First-principles data

| Crystal | Symmetry | Case | Functional | Cleavage energy E_cl [J/m^2] |
|---|---|---|---|---|
| monoclinic BiSbTe3 | #11 | isolated sheet, 2-layer-thick film | rev-vdW-DF2 | 0.31 |